Calculated properties

According to harmonic transition-state theory on rev-vdW-DF2, the reaction Ru(hfac)* + H* → Ru* + Hhfac* on Ru(0001) (Hhfac: hexafluoroacetylacetone (enol), hfac: hexafluoroacetylacetonate) (remark: this method missed its lab check on barriers; the saddle is only one stage's, and another may be higher; the barrier may be far too high, as the path may not begin at the reactant's lowest pose; DFT didn't follow the whole path) has a log10 of the forward rate constant in s⁻¹ (200 °C, per site at unit coverages) of -5.1, a log10 of the forward rate constant in s⁻¹ (300 °C, per site at unit coverages) of -1.7, a log10 of the forward rate constant in s⁻¹ (400 °C, per site at unit coverages) of 0.6 and a log10 of the backward rate constant in s⁻¹ (300 °C, per site at unit coverages) of 2.0. At the harmonic transition-state theory on optB88-vdW//rev-vdW-DF2 level, the reaction Co(iPr-amd)* → Co* + iPr-amd* on Co(0001) (iPr-amd: N,N'-diisopropylacetamidinate) (remark: the same calculation in rev-vdW-DF2 missed its lab check on barriers) shows a log10 of the forward rate constant in s⁻¹ (200 °C) of 6.7, a log10 of the forward rate constant in s⁻¹ (300 °C) of 7.7, a log10 of the forward rate constant in s⁻¹ (400 °C) of 8.4 and a log10 of the backward rate constant in s⁻¹ (300 °C, per site at unit coverages) of 8.7. According to harmonic transition-state theory on r2SCAN+rVV10//rev-vdW-DF2, the reaction SiH2OC(CH3)(CHC(CH3)(O))* → SiHOC(CH3)(CHC(CH3)(O))* + H* on Si-terminated NiSi2(111) (remark: the same calculation in rev-vdW-DF2 missed its lab check on barriers) has a log10 of the forward rate constant in s⁻¹ (200 °C) of 6.7, a log10 of the forward rate constant in s⁻¹ (300 °C) of 7.7, a log10 of the forward rate constant in s⁻¹ (400 °C) of 8.5 and a log10 of the backward rate constant in s⁻¹ (300 °C, per site at unit coverages) of 5.5. At the harmonic transition-state theory on RPBE//rev-vdW-DF2 level, CH$_2$OH_ads → HCHO_ads + H_ads on silicon-terminated TaSi$_2$(10$\bar{1}$2) shows a log10 of the forward rate constant in s⁻¹ (200 °C) of 5.7, a log10 of the forward rate constant in s⁻¹ (300 °C) of 7.0 and a log10 of the forward rate constant in s⁻¹ (400 °C) of 7.8. According to harmonic transition-state theory on RPBE//rev-vdW-DF2, the reaction Ni(tmeda)Cl* + AlH3Cl* → NiH(tmeda)Cl* + AlH2Cl* on Al/Ni-terminated NiAl(110) (tmeda: tetramethylethylenediamine) (remark: the path may rise further; only an estimate, as no saddle converged; further bonds break past the saddle) has a log10 of the forward rate constant in s⁻¹ (200 °C, per site at unit coverages) of -8.2, a log10 of the forward rate constant in s⁻¹ (300 °C, per site at unit coverages) of -4.4, a log10 of the forward rate constant in s⁻¹ (400 °C, per site at unit coverages) of -1.7 and a log10 of the backward rate constant in s⁻¹ (300 °C, per site at unit coverages) of -7.5. According to harmonic transition-state theory on optB88-vdW//rev-vdW-DF2, the elementary step MoF$_2$* + * → MoF* + F* on Mo(110) (remark: the same calculation in rev-vdW-DF2 missed its lab check on barriers) has a log10 of the forward rate constant in s⁻¹ (200 °C) of 4.0, a log10 of the forward rate constant in s⁻¹ (300 °C) of 5.7, a log10 of the forward rate constant in s⁻¹ (400 °C) of 6.9 and a log10 of the backward rate constant in s⁻¹ (300 °C, per site at unit coverages) of 7.3. According to harmonic transition-state theory on rev-vdW-DF2, the reaction chain-C6* → CCCC* + C2* on Ni-terminated δ-Ni2Si(100) (axes b < a < c) (chain-C6: a chain of bare carbon atoms) (remark: this method missed its lab check on barriers) has a log10 of the forward rate constant in s⁻¹ (200 °C) of -2.9, a log10 of the forward rate constant in s⁻¹ (300 °C) of -0.3, a log10 of the forward rate constant in s⁻¹ (400 °C) of 1.5 and a log10 of the backward rate constant in s⁻¹ (300 °C, per site at unit coverages) of 3.5. According to harmonic transition-state theory on rev-vdW-DF2, the reaction Mo(Cp)* → Mo(cyclo[CCHCHCHCH])* + H* on Si-terminated tetragonal MoSi2(112) (remark: this method missed its lab check on barriers) has a log10 of the forward rate constant in s⁻¹ (200 °C) of -8.1, a log10 of the forward rate constant in s⁻¹ (300 °C) of -4.4, a log10 of the forward rate constant in s⁻¹ (400 °C) of -1.9 and a log10 of the backward rate constant in s⁻¹ (300 °C, per site at unit coverages) of -3.5. According to harmonic transition-state theory on r2SCAN+rVV10//rev-vdW-DF2, Ti(N(CH$_3$)$_2$)Cl$_2$* → TiCl$_2$* + N(CH$_3$)$_2$* on the Al-terminated γ-TiAl(110) surface (remark: the same calculation in rev-vdW-DF2 missed its lab check on barriers; the energy of spin polarization is rev-vdW-DF2's; the slab's lower magnetic state isn't used) has a log10 of the forward rate constant in s⁻¹ (200 °C) of 1.5, a log10 of the forward rate constant in s⁻¹ (300 °C) of 3.5, a log10 of the forward rate constant in s⁻¹ (400 °C) of 4.9 and a log10 of the backward rate constant in s⁻¹ (300 °C, per site at unit coverages) of 7.0. According to harmonic transition-state theory on rev-vdW-DF2, the reaction Rh(cod)(Cp)* → Rh(cod)* + (Cp)* on Rh(111) precovered with 5.1 O per nm² (1.57 nm² cell, cod: 1,5-cyclooctadiene) (remark: this method missed its lab check on clean surfaces' barriers; the saddle is mainly another motion than the bond's breaking; may be too fast, as any rise to the separated fragments isn't counted) has a log10 of the forward rate constant in s⁻¹ (200 °C) of 7.0, a log10 of the forward rate constant in s⁻¹ (300 °C) of 7.9 and a log10 of the forward rate constant in s⁻¹ (400 °C) of 8.5. At the harmonic transition-state theory on optB88-vdW//rev-vdW-DF2 level, SiI$_4$_ads → SiI$_3$_ads + I_ads on silicon-terminated CoSi$_2$(111) (remark: the same calculation in rev-vdW-DF2 missed its lab check on barriers) shows a log10 of the forward rate constant in s⁻¹ (200 °C) of 10.5, a log10 of the forward rate constant in s⁻¹ (300 °C) of 10.9, a log10 of the forward rate constant in s⁻¹ (400 °C) of 11.3, a log10 of the backward rate constant in s⁻¹ (300 °C, per site at unit coverages) of -0.8 and a log10 of the reaction probability per collision from the gas (300 °C) of 0.0. According to harmonic transition-state theory on optB88-vdW//rev-vdW-DF2, the reaction CH3CO* → CH3C* + O* on Ir(211) (remark: the same calculation in rev-vdW-DF2 missed its lab check on barriers) has a log10 of the forward rate constant in s⁻¹ (200 °C) of -1.2, a log10 of the forward rate constant in s⁻¹ (300 °C) of 1.2, a log10 of the forward rate constant in s⁻¹ (400 °C) of 2.8 and a log10 of the backward rate constant in s⁻¹ (300 °C, per site at unit coverages) of -0.9. According to harmonic transition-state theory on RPBE//rev-vdW-DF2, the dissociation of adsorbed CH$_2$CNHCH into adsorbed CH$_2$CNHC and H on the Co/Si-terminated CoSi(100) surface has a log10 of the forward rate constant in s⁻¹ (200 °C) of 2.8, a log10 of the forward rate constant in s⁻¹ (300 °C) of 4.6, a log10 of the forward rate constant in s⁻¹ (400 °C) of 5.8 and a log10 of the backward rate constant in s⁻¹ (300 °C, per site at unit coverages) of 10.5. According to harmonic transition-state theory on r2SCAN+rVV10//rev-vdW-DF2, the reaction SiHOC(CH3)(CHC(CH3)(O))* → acac* + SiH* on Ru/Si-terminated CsCl-type RuSi(110) (acac: acetylacetonate) (remark: the same calculation in rev-vdW-DF2 missed its lab check on barriers; close to its periodic image, so may depend on the cell's size) has a log10 of the forward rate constant in s⁻¹ (200 °C) of 2.1, a log10 of the forward rate constant in s⁻¹ (300 °C) of 4.0, a log10 of the forward rate constant in s⁻¹ (400 °C) of 5.3 and a log10 of the backward rate constant in s⁻¹ (300 °C, per site at unit coverages) of 7.9. According to harmonic transition-state theory on optB88-vdW//rev-vdW-DF2, the reaction Al(hfac)I* → AlI* + hfac* on Al-terminated θ-CuAl2(001) (hfac: hexafluoroacetylacetonate) (remark: the same calculation in rev-vdW-DF2 missed its lab check on barriers; the saddle has no imaginary mode on a rigid slab) has a log10 of the forward rate constant in s⁻¹ (200 °C) of 5.0, a log10 of the forward rate constant in s⁻¹ (300 °C) of 6.5 and a log10 of the forward rate constant in s⁻¹ (400 °C) of 7.6. According to harmonic transition-state theory on r2SCAN+rVV10//rev-vdW-DF2, MoH$_2$_ads → MoH_ads + H_ads on silicon-terminated Mo$_5$Si$_3$(110) (remark: the same calculation in rev-vdW-DF2 missed its lab check on barriers) has a log10 of the forward rate constant in s⁻¹ (200 °C) of 13.0, a log10 of the forward rate constant in s⁻¹ (300 °C) of 13.1, a log10 of the forward rate constant in s⁻¹ (400 °C) of 13.1 and a log10 of the backward rate constant in s⁻¹ (300 °C, per site at unit coverages) of 12.4.